First-principles data

According to a collision-limit estimate on CCSD(T)//PBE0-D3(BJ) with Lindemann falloff, the gas-phase reaction MoOF3 → MoF3 + O (remark: not checked against measurements) has a log10 of an upper bound on the rate constant in s⁻¹ (300 °C, in 100 Pa of N2) of -36.2.
According to a collision-limit estimate on PBE0-D3(BJ) with Lindemann falloff, the gas-phase reaction WOI2 → WOI + I (remark: not checked against measurements) has a log10 of an upper bound on the rate constant in s⁻¹ (300 °C, in 100 Pa of N2) of -16.0.
According to a collision-limit estimate on ωB97M-V//PBE0-D3(BJ) with Lindemann falloff, the gas-phase reaction WOF → WF + O (remark: not checked against measurements) has a log10 of an upper bound on the rate constant in s⁻¹ (300 °C, in 100 Pa of N2) of -56.2.
At the a collision-limit estimate on r²SCAN-D4//PBE0-D3(BJ) with Lindemann falloff level, the gas-phase reaction AlH2(CH3O) → AlH2 + CH3O (remark: not checked against measurements) shows a log10 of an upper bound on the rate constant in s⁻¹ (300 °C, in 100 Pa of N2) of -23.3.
According to a collision-limit estimate on ωB97M(2)//PBE0-D3(BJ) with Lindemann falloff, the gas-phase reaction SiI3N(C(CH3)(NCH3))(CH3) → SiI2N(C(CH3)(NCH3))(CH3) + I (remark: not checked against measurements) has a log10 of an upper bound on the rate constant in s⁻¹ (300 °C, in 100 Pa of N2) of -7.4.
According to a collision-limit estimate on PBE0-D3(BJ) with Lindemann falloff, the gas-phase reaction MoOF3 → MoOF2 + F (remark: not checked against measurements) has a log10 of an upper bound on the rate constant in s⁻¹ (300 °C, in 100 Pa of N2) of -24.1.
At the a collision-limit estimate on CCSD(T)//PBE0-D3(BJ) with Lindemann falloff level, the gas-phase reaction SiI3OCH(CH2N(CH3)2)(CH3) → SiI2OCH(CH2N(CH3)2)(CH3) + I (remark: not checked against measurements) shows a log10 of an upper bound on the rate constant in s⁻¹ (300 °C, in 100 Pa of N2) of -6.3.
According to a collision-limit estimate on r²SCAN-D4//PBE0-D3(BJ) with Lindemann falloff, the gas-phase reaction SiCl2 → SiCl + Cl (remark: not checked against measurements) has a log10 of an upper bound on the rate constant in s⁻¹ (300 °C, in 100 Pa of N2) of -29.2.
At the a collision-limit estimate on r²SCAN-D4//PBE0-D3(BJ) with Lindemann falloff level, the gas-phase reaction Al(CH2CHCH2)(CH3)2 → Al(CH3)2 + CH2CHCH2 (remark: not checked against measurements) shows a log10 of an upper bound on the rate constant in s⁻¹ (300 °C, in 100 Pa of N2) of -5.4.
At the a collision-limit estimate on r²SCAN-D4//PBE0-D3(BJ) with Lindemann falloff level, the gas-phase reaction CH3CH2C(O)CHCHCCH → CH2C(O)CHCHCCH + CH3 (remark: not checked against measurements) shows a log10 of an upper bound on the rate constant in s⁻¹ (300 °C, in 100 Pa of N2) of -9.7.
According to a collision-limit estimate on ωB97M(2)//PBE0-D3(BJ) with Lindemann falloff, the gas-phase reaction Al(Me-amd)Cl2 → Al(Me-amd)Cl + Cl (Me-amd: N,N'-dimethylacetamidinate) (remark: not checked against measurements) has a log10 of an upper bound on the rate constant in s⁻¹ (300 °C, in 100 Pa of N2) of -30.0.
At the a collision-limit estimate on ωB97M-V//PBE0-D3(BJ) with Lindemann falloff level, the gas-phase reaction CF2CCHC(CF2)OH → CF2CCC(CF2)OH + H (remark: not checked against measurements) shows a log10 of an upper bound on the rate constant in s⁻¹ (300 °C, in 100 Pa of N2) of -16.8.